Computed values

1. Al2NiTi (11-20) in P3m1, no. 156, 5.6 Å thick: BEEF-vdW DOS near EF (about ±0.2 eV) 0.705 states/eV per atom
2. Al8Au in I4/mmm, no. 139: HSE06 DOS near EF (about ±0.2 eV) 0.273 states/eV per atom
3. Pt2HfScSr (100) in I-4m2, no. 119, 9.1 Å thick: PBEsol DOS near EF (about ±0.2 eV) 1.106 states/eV per atom
4. BaAuSn in P-6m2, (11-20) surface, 9.8 Å film: WC DOS near EF (about ±0.2 eV) 0.574 states/eV per atom
5. Ni2Ta3 (110) in I4/mmm, no. 139, 4.5 Å thick: r2SCAN DOS near EF (about ±0.2 eV) 1.166 states/eV per atom
6. IrCuZnGa in I-4m2, (100) surface, 5.7 Å film: HSE06 (remark: doubtful) DOS near EF (about ±0.2 eV) 0.277 states/eV per atom
7. CaPtH4, (001) film, about 10 Å thick (on the ordered crystal's own axes), with Cl for the outermost H: PBEsol DOS near EF (about ±0.2 eV) 0.260 states/eV per atom
8. GaPdSc, thin film exposing the (001) face, ~8 Å thick, outermost Ga replaced by Al: PBEsol DOS near EF (about ±0.2 eV) 0.766 states/eV per atom